DFT results

Formula & Symmetry & Theory & G [GPa] & E-modulus [GPa] & experiment \\
\hline
Hf2Ru4SnGe & P4/mmm & r²SCAN & 118 & 302 & - \\
Mn$_{11}$As$_2$O$_{16}$ & C2/m & r2SCAN+U & 52 & 139 & - \\
Ba$_3$SrGa$_2$Sb$_2$O$_{12}$ & Pn$\bar{3}$m & r²SCAN & 94 & 235 & - \\
neodymium dititanate pyrochlore & - & r2SCAN+U & 103 & 264 & - \\
rubidium hafnium nitride (Rb$_2$Hf$_6$N$_9$) & R$\bar{3}$ & r²SCAN & 57 & 147 & - \\
PbGe4O10 & Pnnm & r2SCAN+rVV10 & 119 & 303 & - \\
CsAsSeS$_5$ & Pmn2$_1$ & r2SCAN+rVV10 & 4 & 12 & - \\
magnesium bismuth nitride (Mg$_3$BiN) & P6$_3$/mmc & r²SCAN & 53 & 129 & - \\
Li$_2$Cr$_2$O$_7$ (lithium dichromate) & Pnma & r2SCAN+rVV10 & 6 & 17 & - \\
9R-Si & R-3m & r²SCAN & 68 & 165 & Si (Fd-3m): shear modulus 65 GPa (single crystal, approximate); Si (diamond, Fd-3m): Young's modulus 160 GPa \\
GaGe$_2$Bi & I$\bar{4}$2d & r2SCAN+rVV10 & 31 & 79 & - \\
barium aluminum zirconium oxide (BaAl$_2$ZrO$_6$) & C2/c & r²SCAN & 44 & 115 & - \\
thallium yttrium bismuth oxide (TlY$_2$BiO$_7$) & P$\bar{1}$ & r²SCAN & 67 & 174 & - \\
lanthanum tantalum carbide (La$_2$Ta$_2$C$_3$) & C2/m & r²SCAN & 48 & 129 & - \\
tribasic lead sulfate (Pb$_4$O$_2$(SO$_4$)(OH)$_2$) & - & r2SCAN+rVV10 & 10 & 28 & - \\
tin iridium chloride (SnIrCl$_5$) & P2$_1$ & r²SCAN & 5 & 12 & - \\
iridium platinum bismuth antimonide (Ir$_3$Pt$_2$Bi$_2$Sb$_4$) & P$\bar{3}$m1 & r2SCAN+D4 & 41 & 109 & - \\
MnCr$_2$O$_4$ (manganese chromite) & Fd$\bar{3}$m & r2SCAN+U & 71 & 189 & - \\
magnesium beryllium telluride (Mg$_2$BeTe$_3$) & Cmc2$_1$ & r2SCAN+rVV10 & 18 & 49 & - \\
MgMo3Te4 & P-1 & r²SCAN & 27 & 68 & - \\
tantalum niobium carbide (TaNbC$_2$) & R$\bar{3}$m & r2SCAN+rVV10 & 227 & 555 & - \\
Th$_5$Be$_4$Ga$_2$Ge$_2$Si$_3$ & Cmcm & r²SCAN & 60 & 151 & - \\
Dy$_{14}$In$_2$O$_{23}$(O$_2$) & P1 & r²SCAN & 63 & 166 & - \\
GaSbO4 & P21212 & r2SCAN+rVV10 & 101 & 263 & - \\